Calculated properties

substitutional carbon on the selenium sublattice of an unsupported 2H-WSe2 monolayer at 2% tensile biaxial strain / hybrid DFT (HSE06) (remark: such sites, shapes and spins missed their lab check) / net spin moment (charge 0): 0.0 μB / distance from the C atom to its nearest neighbour, W (charge 0): 2.04 Å / Bader charge of the C atom (charge 0): -1.09 e / net spin moment (charge -1): 1 μB / distance from the C atom to its nearest neighbour, W (charge -1): 2.04 Å / Bader charge of the C atom (charge -1): -1.15 e
interstitial H near the interface of amorphous SiO2 on amorphous InGaZnO4, 0.3 Å into the amorphous SiO2 from interface 2, bonded to 1 O at charge +1, bonded to 1 In + 1 Zn at charge -1 / hybrid DFT (HSE06) (remark: one site in one model; the H stays a proton, with its electrons on the stack's own atoms; a charge may be bound only by the small cell) / net spin moment (charge state 0): 1 μB / length of the H atom's shortest bond, to O (charge state 0): 0.977 Å / intrinsic atomic orbital (IAO) charge of the H atom (charge state 0): 0.36 e / largest Hirshfeld spin of one atom, on In (charge state 0): 0.30 μB
an O vacancy with added H near the interface of amorphous Al2O3 on amorphous InGaZnO4, 0.6 Å into the amorphous Al2O3 from interface 1 / hybrid DFT (HSE06) (remark: one site in one model; the passivant doesn't stay bonded at the defect; its depth differs with its charge) / net spin moment (charge state +3): 0.00 μB / length of the H atom's shortest bond, to O (charge state +3): 0.971 Å / intrinsic atomic orbital (IAO) charge of the H atom (charge state +3): 0.40 e
O-deficient site (V_O) with 2 H added, close to the a-HfO2/a-In2O3 interface, 0.6 Å into the amorphous In2O3 from interface 1 / hybrid DFT (HSE06) (remark: one site in one model; the passivant doesn't stay bonded at the defect) / net spin moment (charge state +2): 0.00 μB